Computed values

first transition state in aqueous cleavage of the Ge-Si bond of Ge(OH)₃-SiH₃ (cluster model of SiGe) by HF₂⁻ with NH₄⁺, 3 further explicit waters, etchant at 1 mol/L, its parts already together, associative path; at this point: Ge-F forms; B3LYP-D4/C-PCM; Ge-Si distance (bond to the leaving group): 2.379 Å; magnitude of the imaginary frequency: 37 cm-1; Ge-F distance (forming bond): 2.344 Å; angle between the forming bond and the bond to the leaving group: 73 degrees
intermediate in the aqueous cleavage of the Ge-Si bond of GeH2-Si on an edge of a ten-atom cage cut from silicon and capped with H, as on a (100) face, with Si elsewhere (a cluster model of SiGe) by water, 3 further explicit waters, in pure water, direct path with no adduct; at this point: with the bond broken and a new group on the center; B3LYP-D4/C-PCM; Ge-Si distance (bond to the leaving group): 4.267 Å; Ge-O distance (new bond): 1.903 Å; angle between the new bond and the bond to the leaving group: 42 degrees
the second transition state in the aqueous cleavage of the Ge-Si bond of GeH2(SiH3)-SiH3 (a cluster model of SiGe) by HF, 1 further explicit water, etchant at 1 mol/L, direct path with no adduct; at this point: H transfer; B3LYP-D4/C-PCM; Ge-Si distance (bond to the leaving group): 4.300 Å; magnitude of the imaginary frequency: 290 cm-1
first transition structure for hydrolytic Ge–Si bond scission aided by NH₃ in GeH₂(OH)-SiH₃ (a molecular model of SiGe) in aqueous medium, 3 further explicit waters, etchant at 1 mol/L, direct path with no adduct; at this point: Ge-O forms, Ge-Si breaks and H transfer; B3LYP-D4/C-PCM; Ge-Si distance (bond to the leaving group): 3.425 Å; magnitude of the imaginary frequency: 65 cm-1; Ge-O distance (forming bond): 1.842 Å; angle between the forming bond and the bond to the leaving group: 173 degrees
second intermediate in the aqueous oxidation of the Ge-Si bond of Ge(SiH3)F2-SiH3 (a cluster model of SiGe) by HO2⁻, 3 further explicit waters, etchant at 1 mol/L, multistep oxidation; at this point: with the bond whole; B3LYP-D4/C-PCM; Ge-Si distance (bond to the leaving group): 2.770 Å
fourth transition state in the aqueous oxidation of the Ge-Si bond of Ge(OH)3-SiH3 (a cluster model of SiGe) by H2O2 with HCl, 3 further explicit waters, etchant at 1 mol/L, its parts already together, multistep oxidation; at this point: Ge-O forms, O-O breaks and 2 H transfers; B3LYP-D4/C-PCM; Ge-Si distance (bond to the leaving group): 4.719 Å; magnitude of the imaginary frequency: 453 cm-1; Ge-O distance (forming bond): 2.261 Å; angle between the forming bond and the bond to the leaving group: 17 degrees
second transition state in the aqueous cleavage of the Ge-Si bond of Ge(SiH₃)₃-SiH₃ (a cluster model of SiGe) by OH⁻ with N(CH₃)₄⁺, 3 further explicit waters, etchant at 1 mol/L, its parts already together, direct path with no adduct; at this point: H transfer; B3LYP-D4/C-PCM; Ge-Si distance (bond to the leaving group): 4.124 Å; magnitude of the imaginary frequency: 1240 cm-1
the second intermediate in the aqueous oxidation of the Ge-Si bond of GeH(OH)2-SiH3 (a cluster model of SiGe) by H2O2 with F⁻, 3 further explicit waters, etchant at 1 mol/L, its parts already together, multistep oxidation; at this point: with the bond broken and nothing in its place; B3LYP-D4/C-PCM; Ge-Si distance (bond to the leaving group): 5.301 Å